intermetallic Mg4IrPt3 in P4/mmm, #123 was studied in r2SCAN, where its mean Mg Bader volume equals 4.9 Å³, its mean Ir Bader volume equals 25.7 Å³ and its mean Pt Bader volume equals 25.3 Å³.
intermetallic ZrCu7Al5 in Imm2, #44 was studied in r2SCAN, where its reflectance at 450 nm equals 54 %, its reflectance at 550 nm equals 56 %, its reflectance at 633 nm equals 59 % and its reflectance at 650 nm equals 60 %.